Rh(acac)3 adsorbed on Rh(211) precovered with 5.6 NH per nm², 1.78 nm² cell, acac: acetylacetonate | optB88-vdW//rev-vdW-DF2 (remark: the same calculation in rev-vdW-DF2 missed its lab check on clean surfaces; it binds differently on the clean surface) | ΔΔE_ads vs. clean surface (positive = weaker binding): 1.30 eV